Computed values

| crystal | theory | remark | optical relative permittivity ε_opt | static dielectric constant |
|---|---|---|---|---|
| amorphous La₂₀.₂Al₁₂Hf₁₀.₇O₃₂N₂₅.₁ | r2SCAN+rVV10 | a learned potential made the glass | 5.08 | 23.4 |
| amorphous Sn75Zn14In11 oxide | r2SCAN+rVV10 | a learned potential made the glass | 4.37 | 15.7 |
| amorphous Al-Zr-O (cation ratio Al:Zr = 72:28) | r2SCAN+rVV10 | a learned potential made the glass | 3.41 | 12.9 |
| amorphous IZO (Zn:In = 71:29) | r2SCAN+rVV10 | a learned potential made the glass | 4.55 | 13.6 |